formula, space group, theory, calculated minimum vertical gap between the valence and conduction bands [eV]
Pb₂IBrF₂, "P4mm, no. 99", HSE06, 3.00
PaO₂F, "R3̄m, no. 166", HSE06, 4.58
VScN₂, "P6₃/mmc, no. 194", HSE06, 0.58
AuNaCl₂, "C2/m, no. 12", r2SCAN+rVV10, 3.73